* CrB-type CaSi(001) surface, 5.8 Å thin film: r2SCAN+D3(BJ) workfunction 3.57 eV
* TiPt2Te2Se4, 2D sheet: PBE me* 0.66 m0
* GeScBiTe4 in I-4m2: r2SCAN crystallographic density Dx 6.249 g/cm³, mean nearest-neighbor separation 2.940 Å, a-axis length 6.069 Å, c-axis lattice parameter 12.08 Å, mean interatomic distance between scandium and its 6 nearest neighbouring atoms 2.998 Å, mean interatomic distance between bismuth and its 6 nearest neighbouring atoms 3.062 Å
* MoN(10-10) surface in #194, 7.4 Å thin film: r2SCAN workfunction 4.75 eV [experiment: MoN (phase not stated): work function 5.33 eV (capacitor top electrode material)]
* In5GaAs6 in Cm: PET-OMat-S (machine-learned potential) ΔHf -0.24 eV/atom
* TiP-type ZrAs, neutral arsenic on the zirconium site (As_Zr), 32-atom simulation cell, Zr-rich chemical potentials: SevenNet-l3i5 (machine-learned potential) energy of formation 5.34 eV
* corundum V2O3 in #167: PBE highest spin magnetic moment among all atomic sites 1.054 Bohr magnetons [experiment: ordered moment 1.2 μB (for V)]
* PdSi, (100) film, about 11 Å thick, with Ge for the outermost Si: r2SCAN DOS near EF (about ±0.2 eV) 0.463 states/eV per atom
* marcasite-type RuAs2(100) surface in #58, 8.1 Å thin film: PBE γ_surf 1.92 J m⁻²
* PtAu(10-10) surface in #166, 5.7 Å thin film: PBEsol DOS near EF (about ±0.2 eV) 1.032 states/eV per atom
* PtNiAl3 in P3m1, (11-20) surface, 8.2 Å film: PBEsol γ_surf 1.71 J m⁻²
* Cu3Sn, film, in (0001) orientation,, thickness ≈ 9 Å: PBE DOS near EF (about ±0.2 eV) 0.283 states/eV per atom
* Te-I, neutral oxygen interstitial defect (O_i), periodic cell with 27 atoms: PBEsol largest host-atom relaxation distance 0.415 Å
* 1T-CrTe2 in P-3m1: MACE-MPA-0 (machine-learned potential) (remark: doubtful: it includes the strain energy of another functional's geometry) ΔHf -0.21 eV/atom
* tetragonal SrTiO3(100) surface in #140, 5.6 Å thin film: PBE γ_surf 0.78 J m⁻²
* Al5PAs4 in R3m, (11-20) surface, 8.0 Å film: HSEsol electron affinity (EA) 4.10 eV